DFT results

[Fe(CN)4(H2O)2]²⁻(aq), octahedral, singlet, ligand bound by 4 C; ligand, in any protonation state: cyanide / B3LYP-D4/C-PCM with 12 explicit outer waters (remark: a species may have a lower form) / mean length of the bonds between Fe and ligand C: 1.918 Å / average Fe–OH₂ bond length: 2.117 Å / H-bond count with outer waters (solute as donor): 4 / number of HOH···solute hydrogen bonds from the outer waters: 10
dissociative ionization of gas-phase TeO2Br by electron impact to give TeOBr⁺ + O + 2e⁻ / B2GP-PLYP-D3(BJ)//ωB97X-D3(BJ) (remark: not checked against measurements) / Eth (thermochemical, 0 K): 11.15 eV
amorphous ternary oxide containing indium and gallium in a mole ratio of 1 to 1, O atom (bonded to 1 In and 2 Ga; 3.15 Å from the defect) at interstitial H (charge +1; as a hydroxyl; nearest metals Ga at 2.4 Å, In at 2.7 Å, In at 2.8 Å, Ga at 3.1 Å and Ga at 3.3 Å) / r2SCAN (remark: such values missed their lab check; a learned potential made the glass) / NQCC C_Q for ¹⁷O: 5.55 MHz / quadrupolar asymmetry: 0.22
gas-phase reaction MoO2Cl2 + N2H4 → MoO2(NH2NH)Cl + HCl / PBE0-D3(BJ)//ωB97X-D3(BJ) (remark: the same calculation in ωB97M-V missed its lab check on activation energies; the saddle lies below the separated products) / activation enthalpy at 298 K relative to the separated reactants on the singlet surface: 6.6 kJ/mol
Si-Si bond-breaking attack of OH⁻(aq) on the SiH2(OH)-SiH2F cluster model of silicon, 3 further explicit waters, etchant at 1 mol/L, associative path / LC-ωPBE-D3(BJ)/SMD//B3LYP-D4 (remark: this method missed its lab check) / Gibbs free energy of activation ΔG‡ at 25 °C for the greatest climb from the reactants or any previously reached minimum: 45.1 kJ/mol / log10(k_Eyring/s⁻¹) per bond at 25 °C with 1 mol/L etchant: 4.9
isolated slab with 8 metal-atom layers built from bulk ferroelectric Pca21 Hf0.5Zr0.5O2 in the (110) orientation, polar axis c, Hf and Zr in alternate planes, with 1 HCl taken up on each face per 37 Å² cell / one-shot HSE06 on r2SCAN+rVV10 orbitals and geometries (remark: not checked against measurements; sensitive to the arrangement of H; the k-mesh can miss a band edge) / VBM depth below the mean vacuum level of the two faces: 8.73 eV / electron affinity E_vac − EC (avg. of both sides): 3.04 eV / computed bandgap energy (counting any surface states): 5.69 eV
atomic N adlayer on the Sc/Si-terminated ScSi(010) surface (c < a < b), 1.16 nm² cell / r2SCAN+rVV10//rev-vdW-DF2 (remark: not checked against measurements; the surface itself rearranges; lies above a mixture of thinner and denser layers in rev-vdW-DF2; the thin slab's top layer has slid) / mean energy of formation per adsorbate from N2(g) at 12.0 per nm²: -1.43 eV
hydrogenated amorphous silicon carbide (SiC:H) with 42% H (modelled as Si40C44H60), reaction Si-CH3 + HF → Si-F + CH4 of one molecule with one Si-CH3 bond, lowest found in a search over such bonds / rev-vdW-DF2 on r2SCAN+rVV10 geometries (remark: barely checked against measurements; the glass is a bond-switching model; probably about 0.2 eV too low, to judge by coupled cluster on molecules) / transition state energy ETS (referenced to the free gas and pristine glass): 1.08 eV
Si-I, Ir_i, in its lowest form at each charge / r2SCAN (remark: the spin is unsure) / (+/0) CTL above the VBM: 0.09 eV / dε(+1/0)/dP, referenced to the VBM: -12 meV/GPa / d[EC − ε(+1/0)]/dP: -6 meV/GPa; vs measured: Si (Fd-3m): defect level below the conduction band 0.16 eV (for Ir, donor, interstitial, tentative assignment)
phosphosilicate glass with one P to eight Si (modelled as Si32P4O74), reaction P-O + H2O → P-OH + H-O of one molecule with one P-O bond, at one 1.57 Å bond picked as typical, with the attacked P bonded to 4 O, and the leaving O to 1 P and 1 Si at an angle of 132° to the bond / rev-vdW-DF2 on r2SCAN+rVV10 geometries (remark: not checked against measurements; the glass is a bond-switching model) / energy of the pre-reaction complex relative to the gas-phase molecule and the bare glass: -0.53 eV
Si4O5N2 on Si(001), Si atom (bonded to 1 F at 1.58 Å, 1 O at 1.61 Å and 2 N at 1.72 to 1.76 Å; bonded to the added F; 1.8 Å into the amorphous Si4O5N2 from the interface) at a Si dangling bond (backed by two N and one O) with added F (charge 0; 2.4 Å into the amorphous Si4O5N2 from the interface) in a stack / PBEsol ΔSCF on HSE06 geometries (remark: atoms' shifts narrowly missed their lab check; one small model of the interface; the frozen core made Si's shifts 12% too large in test molecules; includes this model's interface dipole) / Si 2p core-level shift relative to the mean binding energy inside defect-free Si: 3.28 eV / initial-state part of ΔEB(Si 2p) w.r.t. the mean EB of interior sites in the Si with the defect absent: 1.56 eV / final-state contribution to the Si 2p core-level shift relative to the mean line inside defect-free Si: 1.72 eV
reduced-density amorphous InGaZnO4 (ρ = 5.24 g cm⁻³), O atom (bonded to 1 In and 2 Ga at 1.85 to 2.24 Å), defect-free, quenched sample 7 / HSE06 on r2SCAN geometries (remark: such values missed their lab check; a learned potential made the glass) / NQCC C_Q for ¹⁷O: 5.22 MHz
gas-phase reaction TiCl2(OiPr)2 → TiCl(OiPr)2 + Cl / a collision-limit estimate on CCSD(T)//PBE0-D3(BJ) (remark: not checked against measurements) / upper-limit estimate of log10(k∞ / s⁻¹) at T = 200 °C: -27.5 / upper-limit estimate of log10(k∞ / s⁻¹) at T = 300 °C: -19.7 / upper-limit estimate of log10(k∞ / s⁻¹) at T = 400 °C: -14.2
ligand redistribution MoO2F2(g) + Zn(C2H5)2(g) → MoO2(C2H5)F(g) + Zn(C2H5)F(g) / PW6B95-D3(BJ)//ωB97X-D3(BJ) (remark: not checked against measurements; the saddle lies below the separated products; a lower saddle may exist) / activation enthalpy at 298 K relative to the separated reactants on the singlet surface: -12.5 kJ/mol
hydroxylated α-Al2O3(0001), with 15.3 bridging OH per nm², reaction O-H* + ZrCp(NMe2)3 → O-Zr(C5H5)(NMe2)2* + HNMe2 (first ligand exchange), 1.37 nm² cell / r2SCAN+rVV10 (remark: not checked against measurements; includes a rearrangement after desorption) / energy of desorption of the gaseous product: -0.40 eV
NiSi (Pnma), randomly placed C atoms on Si sites, 3.1 per 100 lattice sites, or 6% of the Si sites, atoms at rest, averaged over directions / PBEsol + Kubo-Greenwood (remark: not checked against measurements) / electrical resistivity in the T → 0 limit: 25.3 μΩ-cm / residual resistivity per unit defect concentration: 8.1 μΩ cm per % of sites
Ru(0001) surface with a monolayer of hydrogen adsorbed at fcc hollow sites, F atom (in CHF; bonded to C) of reacted CF (turned into CHF (with H from the slab, on Ru)), coverage 0.99 per nm² / RPBE ΔSCF on r2SCAN+rVV10 geometries (remark: its lab check passed, but had no case like this; other products may be lower) / F 1s core-level binding energy (CLBE, Fermi-level reference, aligned to one measured peak): 684.98 eV
wurtzite GaN (P63mc), interstitial H next to interstitial N, in its lowest form at each charge / DD-r2SCAN (remark: the pair may not be bound; not checked against measurements) / (2+/+) CTL above the VBM: 0.11 eV / dε(+2/+1)/dP, referenced to the VBM: -10 meV/GPa / d[EC − ε(+2/+1)]/dP: 48 meV/GPa
Ti(NH)I2* → TiNI2* + H* on N/Ti-terminated TiN(100) / harmonic transition-state theory on r2SCAN+rVV10//rev-vdW-DF2 (remark: the same calculation in rev-vdW-DF2 missed its lab check on barriers) / log₁₀ of the forward rate constant kf (s⁻¹) at 200 °C: 0.2 / log₁₀ of the forward rate constant kf (s⁻¹) at 300 °C: 2.3 / log₁₀ of the forward rate constant kf (s⁻¹) at 400 °C: 3.8 / log10 of the reverse rate constant in s⁻¹ at 300 °C, per site at unit coverages: 7.0
methylated amorphous SiO2 (a model of SiOCH), with 2.8 Si-CH3 and 1.4 OH per nm², reaction O-H* + SiMe(NMe2)3 → O-SiMe(NMe2)2* + HNMe2 (SiMe(NMe2)3 = tris(dimethylamino)(methyl)silane), 1.45 nm² cell / HSE06-D3(BJ)//r2SCAN+rVV10 (remark: r2SCAN+rVV10 missed its lab check on barriers; one patch of a glass that a learned potential made; the slab may have a lower form) / barrier height measured from the adsorbed state: 0.65 eV / transition-state energy referenced to the reactants at infinite separation: -0.30 eV
Si_ad on Si/Y-terminated YSi(001) (CrB type), ideal cut / RPBE (remark: the same calculation in r2SCAN missed its lab check on pure metals' adatoms; this ideal face wouldn't be stable in equilibrium) / diffusion barrier Em along [100]: 1.58 eV / migration barrier across [100]: 1.69 eV
Σ5 (210)[001] symmetric tilt grain boundary in rock-salt HfN / r2SCAN (remark: not checked against measurements) / work of separation relative to the crystal's relaxed free surfaces: 2.80 J/m² / ideal brittle fracture energy of the perfect lattice on the GB planes: 4.58 J/m²
the gas-phase reaction Sb(NHMe)3 → SbH(NHMe)2 + HN=CH2 / PBE0-D3(BJ) (remark: not checked against measurements) / heat of reaction at 298 K (ΔH, negative if exothermic): 128.6 kJ/mol / entropy of reaction at 298 K and 1 bar: 158 J/(mol K)
the gas-phase ion-pair formation e⁻ + HMe-amd → CH3NHC(CH3)NCH2⁺ + H⁻ + e⁻, parent molecule: N,N'-dimethylacetamidine / ωB97M-V//ωB97X-D3(BJ) (remark: not checked against measurements) / Eth (thermochemical, 0 K): 8.51 eV